First-principles data

TiO<sub>2</sub> in the rutile structure with Al on 2 of the Ti sites and 1 O site left vacant in 16 formula units, (100) epilayer commensurately strained on RuO<sub>2</sub>, most stable atomic arrangement identified, sp. gr. P1, crystallographic axes of ideal rutile by PBEsol (remark: the same calculation in PBEsol on the r2SCAN+rVV10 structure missed its lab check; the rutile cell can't hold a distortion that may lower it) → electronic dielectric constant along a 6.32, ε^∞_bb 6.25, high-frequency dielectric constant along c 7.00
rutile TiO2 with 4 Sn for Ti in 8 formula units, one quasi-random cell, stress-free, space group Cm, the ideal rutile cell's axes a ≤ b by PBEsol on r2SCAN+rVV10 geometries (remark: this method missed its lab check) → electronic dielectric constant along a 5.50, ε^∞_bb 5.50, high-frequency dielectric constant along c 6.42
Ruddlesden-Popper Ca3Hf2O7, (001) film at -2% biaxial strain, space group Cmc21, the ideal Ruddlesden-Popper cell's axes a ≤ b by PBEsol on r2SCAN+rVV10 geometries (remark: this method missed its lab check) → electronic dielectric constant along a 4.23, ε^∞_bb 4.23, high-frequency dielectric constant along c 4.18
rutile TiO2 with 1 Al for Ti and 1 interstitial H in 8 formula units, lowest arrangement found, (101) film clamped to the lattice of IrO2, space group P1, the ideal rutile cell's axes by LDA (remark: the same calculation in PBEsol on the r2SCAN+rVV10 structure missed its lab check; for one orientation of the dopants) → electronic dielectric constant along a 6.78, ε^∞_bb 6.48, high-frequency dielectric constant along c 7.62